Simulation summary

crystal, space group, system, functional, remark, result
NiCu2Sn, P-6m2, on the lattice of AgCu2Sn, DFT (r2SCAN), -, avg. NN distance rNN 2.503 angstrom; mean Ni-site bond distance (CN = 6) 2.649 angstrom
KNaBi₂O₆, No. 146, on the lattice of KNaNb2O6, DFT-PBE, -, avg. NN distance rNN 2.143 angstrom
Mo₂S₃Se, No. 156, "+3% biaxial strain in the (0001) plane, other dimensions held", PBE+D3(BJ), -, avg. NN distance rNN 2.444 angstrom; minimum first-shell distance around Se 2.537 angstrom; longest Se bond length in the first coordination shell 2.537 angstrom
CrMo₃N₂, No. 12, on the lattice of WMo3N2, DFT (LDA), doubtful, avg. NN distance rNN 2.050 angstrom; mean Cr-site bond distance (CN = 3) 2.018 angstrom